## a-InGaZnO₄ (cooling rate 270 K/ps), O atom (bonded to 2 Ga; 3.87 Å from the defect) at an O vacancy holding one H (charge +1; as H on metal; the missing O was bonded to 1 In, 1 Ga and 1 Zn; nearest metals Ga at 2.0 Å, In at 2.1 Å, Zn at 2.7 Å, In at 3.1 Å and Ga at 3.4 Å)
LAK on r²SCAN geometries results
remark: such values missed their lab check; a learned potential made the glass
electric quadrupole coupling constant C_Q of the O-17 nucleus: -5.20 MHz